Computed values

- R-3m CdCN2(01-12) on I4/mmm Na4OI2(001): r²SCAN+rVV10 with HSE06 band edges valence band step from Na₄OI₂ to CdCN₂ -0.38 eV, conduction band step from Na₄OI₂ to CdCN₂ -0.51 eV
- P-4m2 AlGaAs2(112) [zincblende (110)] on P-4m2 AlInP2(112) [zincblende (110)], fit 2: r²SCAN+rVV10 with HSE06 band edges (remark: not checked against measurements) valence band step from AlInP₂ to AlGaAs₂ 0.45 eV, conduction band step from AlInP₂ to AlGaAs₂ 0.01 eV
- Fm3̄m MnSe (100) on a Pnma GeSe (001) substrate: r²SCAN+rVV10 with HSE06 band edges valence band step from GeSe to MnSe 0.11 eV, conduction band step from GeSe to MnSe 0.98 eV
- P6₃mc BeO (101̄0) on a C2/c LiTa₃O₈ (010) substrate: r²SCAN+rVV10 with HSE06 band edges valence band step from LiTa₃O₈ to BeO 0.06 eV, conduction band step from LiTa₃O₈ to BeO 4.75 eV
- P3̄m1 La₂O₃ (0001) on a P4₂/mmc PtS (101) substrate: r²SCAN+rVV10 with HSE06 band edges valence band step from PtS to La₂O₃ -1.67 eV, conduction band step from PtS to La₂O₃ 2.04 eV
- Pnma ThSe₂ (001) on a Cmc2₁ Cs₂S₃ (110) substrate: r²SCAN+rVV10 with HSE06 band edges valence band step from Cs₂S₃ to ThSe₂ 0.15 eV, conduction band step from Cs₂S₃ to ThSe₂ -1.21 eV
- P2₁/c As₂Se₃ (010) on a F4̄3m TaRuSb (110) substrate: r²SCAN+rVV10 with HSE06 band edges valence band step from TaRuSb to As₂Se₃ -0.66 eV, conduction band step from TaRuSb to As₂Se₃ 0.06 eV
- P4₂/nmc HfO₂ (001) on a Pna2₁ BiInO₃ (110) substrate: r²SCAN+rVV10 with HSE06 band edges valence band step from BiInO₃ to HfO₂ -0.81 eV
- I4̄2d ZnGeAs₂ (101) on an I4̄2d ZnSiAs₂ (101) substrate, coincidence cell 2: r²SCAN+rVV10 (remark: not checked against measurements) valence band step from ZnSiAs₂ to ZnGeAs₂ 0.23 eV, conduction band step from ZnSiAs₂ to ZnGeAs₂ -0.50 eV
- Pmn21 Cu2ZnSiS4(010) on P42/mbc PdSe(100): r²SCAN+rVV10 with HSE06 band edges valence band step from PdSe to Cu₂ZnSiS₄ -0.26 eV, conduction band step from PdSe to Cu₂ZnSiS₄ 1.53 eV
- Pnma GeS(100) on R3m InGaZnO4(11-20): r²SCAN+rVV10 with HSE06 band edges valence band step from InGaZnO₄ to GeS 2.03 eV, conduction band step from InGaZnO₄ to GeS 0.73 eV
- Pnma SrCaSi (001) on a P6₃/mmc MoTe₂ (0001) substrate: r²SCAN+rVV10 with HSE06 band edges valence band step from MoTe₂ to SrCaSi 0.76 eV, conduction band step from MoTe₂ to SrCaSi 0.39 eV